DFT (r2SCAN) predicts that VLuO₄ (space group Cmcm, #63) has a formation energy of -3.18 eV per atom.
PET-OMat-S (machine-learned potential) gives MgNiO2 (space group Pmmm) (-1.5% uniaxial strain along [001]) a volume of 9.5 Å³ per atom.
DFT (PBEsol) gives Pb₃O₄ (space group Pbam, #55) a computed smallest direct gap of 1.568 eV.
evGW0@r²SCAN predicts that BiSr₂SbO₆ (space group R-3, #148) (at 8 GPa) has a computed band gap of 3.80 eV.